According to r²SCAN, Co3NiAl2 in Cm has a lattice parameter a of 10.56 angstrom, a unit-cell edge length b of 2.668 angstrom, a lattice constant c of 5.123 angstrom, a density of 6.816 g cm⁻³, a mean nearest-neighbour distance of 2.472 angstrom and a lattice parameter β (conventional cell) of 102.2 °.
According to rVV10, C4H10Br2AuN10 in P-1 has a near-Fermi-level density of states (DOS, window half-width ≈ 0.4 eV) of 0.104 states/eV per atom.
According to SCAN, CsHgAlP2 in C2/m has a calculated minimum vertical band gap of 0.902 eV.
According to SevenNet-0 (machine-learned potential), Sr5Ag in P4/mmm has a mean atomic volume of 46 Å^3/atom.
According to r²SCAN, Hf8Pt in I4/mmm has a mean atomic volume of 21 Å^3/atom.
According to HSE06, ScGaAl2N4 in Pm (Pm atomic arrangement with 46% mixed pairs) has a mean atomic volume of 12 Å^3/atom.
At the HSE06 level, Mg3Zn3S4Se2 in P3m1 (-1% uniaxial strain parallel to [1-100]) shows an average electron effective mass of 0.21 m_0.
At the PET-MAD-S 1.6 (machine-learned potential) level, HgMg4SSe4 in R3m shows a shear modulus (VRH average) of 17.24 GPa, a polycrystalline Young's modulus (Hill) of 46.30 GPa, a C11 of 76.67 GPa, a C12 of 37.43 GPa, a C13 of 32.52 GPa and a C33 of 82.75 GPa.
At the PBEsol level, MnCoPt6 in P4mm shows a total magnetic moment per atom of 0.0 Bohr magnetons per atom.
At the HSE06 level, Rb2SiH6 in Fm-3m ((111) biaxial strain, ε = -2%) shows a mean atomic volume of 15 Å^3/atom.
According to r²SCAN, BaIn2O4 in P21/m ((100) biaxial strain, ε = -0.8%) has a m_h* (harmonic average over directions) of 1.379 m_0, a ΔE vs. the undeformed cell of 1.552 meV/atom and a direction-averaged in-plane stress σ_ip (positive for tension) of -1.706 GPa.
At the PBEsol level, TaNbWMo in F-43m (+0.75% uniaxial strain parallel to [001]) shows a mean atomic volume of 16 Å^3/atom.
According to MS-PBEl, Pt2Cu4Al9 in P-3m1 (remark: doubtful: it includes the strain energy of another functional's geometry) has an E_form of -0.5 eV/atom.
According to MS2, MnTeO3 in P21/c (remark: not the ground state) has a total magnetic moment per atom of 1.0 Bohr magnetons per atom.
According to r²SCAN, Ta2Co in I4/mcm has a C33 of 400.6 GPa, a C44 of 82.62 GPa, a ν_H of 0.345, a longitudinal sound velocity v_l (polycrystalline) of 4.761 km/s, a shear sound speed (polycrystalline) of 2.317 km/s and a Debye temperature Θ_D from the average sound velocity of 312.2 K.
According to LDA, RhCo2Cu2Al in Imm2 has a near-Fermi-level density of states (DOS, window half-width ≈ 0.2 eV) of 1.130 states/eV per atom, an electron spin polarization in an energy window around E_F of -46.38 % and a largest local spin magnetic moment μ_spin of 1.289 Bohr magnetons.